| compound | space group | system | theory | result |
|---|---|---|---|---|
| Cu₃ScO₆ | P3̄m1 | - | r²SCAN | calculated density 5.05 g cm⁻³; cohesive energy of the solid 4.60 eV per atom |
| Re2RuZn2P3 | P2/m | - | r2SCAN+rVV10 | volume 14.0 Å³/atom |
| AgSbTeS | C2/m | - | vdW-DF3-opt2 | calculated density 5.89 g cm⁻³ |
| PbMg₂O₄ | Fd3̄m | - | r²SCAN | formation energy -2.13 eV per atom |
| MgCoNi | Imma | double counting: fixed, bands: r2scan, kelvin: 600 | r2SCAN+DMFT at 600 K with a fixed double counting, paramagnetic | band gap of the paramagnetic state from DMFT 0.0 eV; largest screened local moment along one axis from paramagnetic DMFT 0.52 μ_B; maximum instantaneous local moment along a single axis (DMFT) 1.45 μ_B |
| HfO2 | P21/m | - | r²SCAN | magnetic moment 0.00 μB/atom |
| AgZnAlO₃ | P1 | - | r²SCAN | magnetic moment 0.00 μB/atom |
| Sn₃O₂ | R3̄m | - | r2SCAN+rVV10 | volume 20.1 Å³/atom |
| Li₂Ti₅Se₈ | C2/m | - | r²SCAN | formation energy -1.38 eV per atom |
| Fe₂Pd₃CuAl₆ (011̄4) surface | P3̄m1 | - | PBEsol | vacuum work function 4.81 eV |
| Ta₂VO₇ | P2₁/c | - | r2SCAN+U+rVV10 | formation energy -2.94 eV per atom |
| Ge2N | P21 | - | r²SCAN | volume 18.2 Å³/atom |
| Ag2HfGeO5 | P21/c | - | r²SCAN | formation energy -1.86 eV per atom |
| PdNbO₄ | P2₁/c | - | r²SCAN | largest site-resolved magnetic moment 0.57 μ_B; saturation magnetization 0.00 T |
| Sr₂Ca₂Ru₅Os₃As₈ | P2 | - | r²SCAN | volume 19.1 Å³/atom |
| ZnZrN₂ | I4₁/amd | - | r²SCAN | formation energy -1.05 eV per atom |